Simulation summary

| Crystal | Symmetry | Theory | Remark | Hole effective mass mh* harmonically averaged over directions [mₑ] |
|---|---|---|---|---|
| Sn3HfZr2O9 | Cmmm, #65 | LDA | doubtful | 0.394 |